Compound & System & Functional & d(Ta–N) for the bond broken by the reaction [angstrom] & Mayer bond order of the reaction's scissile Ta–N bond & d(Al–H) for the bond broken by the reaction [angstrom] & Mayer bond order of the reaction's scissile Al–H bond & Ta-H internuclear distance for the bond formed in going from reactants to products [angstrom] & Ta–H Mayer BO (bond made in the reaction) \\
\hline
reactant complex of the gas-phase ligand exchange Ta(N(CH3)2)5 + AlH(CH3)2 → TaH(N(CH3)2)4 + Al(N(CH3)2)(CH3)2 & singlet & ωB97X-D3(BJ) & 2.31 & 0.47 & 1.60 & 0.97 & 3.78 & 0.00 \\